compound	case	functional	remark	result
OH-terminated α-cristobalite SiO2(101) with 4.9 single Si-OH groups per nm²	band of the Si-O stretch of O bonded to Si and Zn (mixed with the Zn-O stretch of O bonded to Si and Zn; one mode per cell) at the reacting site before the step Zn-O-H* + HfCl4 → Zn-O-HfCl3* + HCl (earlier: ZnMe2 binds at O-H and loses Me as CH4, then H2O replaces the grafted group's Me with OH, releasing CH4), in-plane cell area of 1.6 nm²	r2SCAN+rVV10	not checked against measurements	absolute IR intensity A per cell (E-field perpendicular to the surface) 170 km/mol
fully OH-passivated Si(111) (one group on each first-layer atom)	band of the O-H stretch of hydrogen-bonded OH bonded to Si (2 modes per cell) at the reacting site after the step O-H* + MoO2Cl2 → O-MoO2Cl* + HCl, in-plane cell area of 1.2 nm²	DFT (PBEsol)	not checked against measurements; an idealized termination; the product may have lower forms	absolute IR intensity A per cell (E-field perpendicular to the surface) 78 km/mol
β-Si3N4(0001) with surface densities of 6.0 nm⁻² for NH2 and 6.0 nm⁻² for NH	band of the twist of CH2 bonded to C and Si (mixed with the rock of CH3 bonded to C; the higher in wavenumber of 2 such; one mode per cell) at the reacting site after the step N-H* + Si(nPr)Cl3 → N-Si(nPr)Cl2* + HCl, in-plane cell area of 1.5 nm²	DFT (PBEsol)	not checked against measurements; the product may have lower forms; rough, from few k-points	in-plane IR intensity per cell (x + y) 9.7 km/mol